We ran r2SCAN+rVV10 on tetragonal (P42/nmc) Hf0.5Zr0.5O2 with Al on 6.25% of the cation sites and compensating vacancies on 1.56% of the O sites (clamped to the polar phase's (001) plane at -1% biaxial strain, in its own lowest orientation, one quasi-random Hf15Zr15Al2O63 cell) (remark: this method missed its lab check; functionals disagree widely) and found that its mean static relative permittivity at constant strain is 56.8, its ε$_⊥$ at constant strain (4-fold axis in-plane) is 76.2, its lowest principal clamped static permittivity ε^S is 18.3, its ε$_2$^S (static, ε$_1$^S ≤ ε$_2$^S ≤ ε$_3$^S, principal values) is 57.6 and its largest principal static dielectric constant at fixed strain is 94.5.